Compound  Symmetry  Case  Functional  Remark  Result
Si  Fd-3m  cleavage through a sheet of In on Si sites in the (111) plane, 1.95 In per nm² or 1 per 4 primitive cells of the plane, neutral cell, cut between atomic planes 2.36 Å apart  r²SCAN  -  energy per unit area to pull the two half-crystals rigidly apart by 2.2 Å 2.873 J m-2; unrelaxed cleavage energy at full separation 3.019 J m-2
AlN(0001), with NH2 on three in four of the top Al atoms and NH3 on the rest  -  butylphosphonic acid adsorbed, 1.00 nm² cell, gas at 10 Pa  transition-state theory on rev-vdW-DF2//r²SCAN+rVV10  not checked against measurements; the polar slab has an unscreened field  log10 of the equilibrium fractional coverage by the intact molecule at 250 °C, ignoring reactions -7.3
clean NiSi(010) (Pnma setting, b the shortest axis)  -  Cl atom (bonded to Zr, and to Si of the surface) of intact adsorbed ZrCl4, coverage 0.89 per nm²  r²SCAN on r²SCAN+rVV10 geometries  the thin slab distorts; the surface is metastable, as it has a lower form; a bond of the surface opens  Bader atomic charge q(Cl) in the electronic ground state -0.73 e; net Bader charge of the core-ionized chlorine atom, core-hole charge included -0.10 e; extra electrons in the adsorbate's Bader volumes with the core hole relative to the ground state (overestimate of charge transfer) 0.52
single H adatom on clean GaN(101̄0)  -  -  r²SCAN+rVV10  not checked against measurements  energy of adsorption from the free atom (negative for stable adsorption) -2.999 eV